crystal	space group	theory	surface energy [J/m²]
CaHfIr2 (331) surface	Fm-3m	r²SCAN	1.66